Calculated properties

Task: estimate the HSE06 hybrid DFT result for an O vacancy plus N close to the interface between Al<sub>2</sub>O<sub>3</sub> and the (0001) face of GaN (1.1 Å into amorphous Al<sub>2</sub>O<sub>3</sub> from interface 2 (N face, (000-1), of GaN)) (remark: one site in one model; this method missed its lab check).
Answer: +1/0 CTL relative to the GaN VBM 0.62 eV and 0/-1 CTL relative to the GaN VBM 1.92 eV